DFT results

La₃PdRh₂Sn₃ in No. 189 by r2SCAN → average La Bader charge 1.41 e, average Rh Bader charge -1.26 e, average Pd Bader charge -0.97 e, average Sn Bader charge -0.25 e
AlHPuSi in No. 187 by r2SCAN → Pu-site μ_spin magnitude (incl. SOC) 4.38 μB
Rh₃SiV₁₂ in No. 47 by r2SCAN → CIE L* 86, a* value -2, CIE 1976 b* coordinate 5, metric chroma C*ab 5
Cl₆IrRh in No. 5 by r2SCAN+rVV10 → NN Ir–Cl separation 2.35 angstrom, NN Rh–Cl separation 2.35 angstrom